Crystal; Space group; System; Functional; Remark; Total (electronic + ionic) dielectric constant
ordered Mg0.5Zn0.5O; R3m, #160; at 4 GPa; PBEsol; -; 7.2
SnSiO4; F-43m; -; PBEsol; -; 4.4
Ca2ZnN2; I4/mmm; +2.4% uniaxial strain along [110], other dimensions held; PBE; doubtful; 17.7
CuAu-I Ga0.5Al0.5As; -; -; LDA; doubtful; 13.4